{"compound": "La1 Lu1 O2 S1", "space_group": "P3m1", "method": "PBE0@PBE", "computed minimum direct band gap [eV]": 5.012}
{"compound": "Al1 As1 In1 Sb1", "space_group": "Pm", "system": "cell parameters taken from InGaAsSb", "method": "r²SCAN", "computed minimum direct band gap [eV]": 0.430}
{"compound": "ordered Ge₀.₂₅Si₀.₇₅O₂", "space_group": "C2", "method": "mBJ", "computed minimum direct band gap [eV]": 7.143}
{"compound": "Bi1 O4 Se2 Y3", "space_group": "Amm2", "system": "under biaxial strain of +1% in the (010) plane", "method": "GGA-PBEsol", "computed minimum direct band gap [eV]": 1.980}